Calculations on TiTaPt2AlCu3 (Pmm2) with DFT-r2SCAN (remark: doubtful: the cell and its end members may not have kept one structure) yield a mixing energy relative to TiTaPt2Al4 and TiTaPt2Cu4 in the Pmm2 structure of -1.390 meV atom⁻¹.